Computed values

At the HSE level, Ag1 Al2 Cu1 Se8 Zn4 [No. 8] shows an energy of mixing from AgZn2AlSe4 and CuZn2AlSe4 in the Pm structure of 3.216 meV/atom.